Calculated properties

## Mn3Co8Si5 (Pm-3m), Ni substituting for Mn, 1 in 6
DFT-r2SCAN results
density of states within about 0.4 eV of the Fermi energy: 0.237 states/eV per atom
total spin magnetic moment of the cell: 33 μ_B
largest local magnetic moment (spin contribution): 3.324 μ_B

## orthorhombic Co₃Cu₂ReSi₃ (#38)
SCAN+rVV10 results
density of states within about 0.4 eV of the Fermi energy: 0.541 states/eV per atom

## tetragonal AuNiPd₂ (#123)
DFT-r2SCAN results
density of states within about 0.4 eV of the Fermi energy: 0.759 states/eV per atom
spin polarisation near the Fermi level: -63.84 %
largest local magnetic moment (spin contribution): 1.105 μ_B

## hexagonal lanthanum aluminum germanide (LaAlGe) (#194), neutral lanthanum vacancy (site 2 of 2), 48-atom cell
HSEsol results
density of states within about 0.4 eV of the Fermi energy: 0.222 states/eV per atom

## tetragonal Ge₂Hf₂Ru (#127), neutral ruthenium vacancy, 30-atom cell
DFT-r2SCAN results
density of states within about 0.4 eV of the Fermi energy: 0.332 states/eV per atom

## tetragonal AlCaCu₂S₄ (#121), substitutional gallium impurity at the aluminum site, 1 in 4
DFT-r2SCAN results
density of states within about 0.4 eV of the Fermi energy: 0.359 states/eV per atom

## orthorhombic FeP₂Ru (#26)
DFT-PBEsol results
density of states within about 0.4 eV of the Fermi energy: 0.484 states/eV per atom
spin polarisation near the Fermi level: -10.60 %
largest local magnetic moment (spin contribution): 0.165 μ_B

## rhombohedral F₆MoSr (#148), substitutional oxygen impurity at the fluorine site, 16.7% O
DFT-r2SCAN results
density of states within about 0.4 eV of the Fermi energy: 0.003 states/eV per atom
total spin magnetic moment of the cell: 1 μ_B
largest local magnetic moment (spin contribution): 0.538 μ_B

## cubic CuMgRhZr (#216), substitutional hafnium impurity at the zirconium site, 1 in 8
DFT-r2SCAN results
density of states within about 0.4 eV of the Fermi energy: 0.657 states/eV per atom

## hexagonal BiLaNi (#194)
mBEEF results
density of states within about 0.4 eV of the Fermi energy: 0.481 states/eV per atom

## tetragonal Au₄InSb₂Sn (#139)
r2SCAN-L results
density of states within about 0.4 eV of the Fermi energy: 0.468 states/eV per atom

## hexagonal C₂InSZr₄ (#187), neutral sulfur-on-carbon antisite, 32-atom cell
DFT-HSE06 results
density of states within about 0.4 eV of the Fermi energy: 0.226 states/eV per atom